Simulation summary

crystal; symmetry; system; functional; surface energy [J/m2]; lab value
HfTa2B6(10-11) slab; P6/mmm, hexagonal; -; r²SCAN; 2.63; -
Ni7Ge4; Imm2; (101) surface, no spin; r²SCAN; 1.60; -
ecandrewsite (ZnTiO3); -; (10-14) face; r²SCAN; 0.91; -
TlSr2SbO6(01-12) slab; R-3, rhombohedral; -; r²SCAN; 1.14; -
AcBiSe(001) slab; I4/mmm, tetragonal; -; r²SCAN+rVV10; 0.68; -
RbZn4As3; P4/mmm; (103) surface; r²SCAN; 0.35; -
SC16 GaAs(210) slab; Pa-3, cubic; -; r²SCAN; 0.66; GaAs (zinc-blende, F-43m): surface energy 0.86 J/m² ((110) face)
MgHgTe2(01-18) slab; R3m, rhombohedral; -; r²SCAN; 0.26; -
NbFe(0001) slab; R-3m, rhombohedral; -; r²SCAN; 2.55; -
NaRhPb2(021) slab; Cmcm, orthorhombic; -; r²SCAN; 0.59; -
CaCu2O2(100) slab; I4_1/amd, tetragonal; -; r²SCAN+rVV10; 0.93; -
Pb2ZrTiO6(001) slab; P4mm, tetragonal; -; r²SCAN; 0.72; -